When ordered MgS₀.₆Se₀.₂Te₀.₂ (Imm2) is calculated with r2SCAN, the heat of formation is -1.47 eV/atom. When TiSn3S4Se4 (P3m1) (+1.5% biaxial strain in the (0001) plane, other dimensions held) is calculated with PBE+D3(BJ), the theoretical energy gap is 0.21 eV.